DFT results

orthorhombic potassium thioantimonate was studied in r2SCAN+rVV10, where its Pugh ratio (K/G) equals 3.61, its P-wave velocity V_P equals 3.13 km s⁻¹, its shear-wave speed c_s equals 1.41 km s⁻¹, its mean sound velocity v_m equals 1.59 km s⁻¹, its T_Debye equals 155 K and its κ_ph,min equals 0.36 W m-1 K-1.

Within r2SCAN, Zn2PdF8 (C2/m) is found to have a Pugh ratio (K/G) of 3.17, a P-wave velocity V_P of 4.80 km s⁻¹, a shear-wave speed c_s of 2.26 km s⁻¹, a mean sound velocity v_m of 2.55 km s⁻¹, a T_Debye of 333 K and a κ_ph,min of 1.0 W m-1 K-1.

Within r2SCAN, TaPt₆Ag (P4/mmm, tetragonal) (remark: metallic, and in good metals electrons carry most of the heat) is found to have a Pugh ratio (K/G) of 2.93, a P-wave velocity V_P of 4.27 km s⁻¹, a shear-wave speed c_s of 2.07 km s⁻¹, a mean sound velocity v_m of 2.33 km s⁻¹, a T_Debye of 277 K and a κ_ph,min of 0.75 W m-1 K-1.

MnV₃O₉ (C2/c, monoclinic) was studied in r2SCAN+U, where its Pugh ratio (K/G) equals 1.64, its P-wave velocity V_P equals 4.99 km s⁻¹, its shear-wave speed c_s equals 2.89 km s⁻¹, its mean sound velocity v_m equals 3.21 km s⁻¹, its T_Debye equals 387 K and its κ_ph,min equals 0.98 W m-1 K-1.